Calculations on a (10-10)-oriented hexagonal ScAuSn surface (No. 186) (3.9 Å film) with r2SCAN+D3(BJ)-ATM yield a surface energy of 1.5 J/m².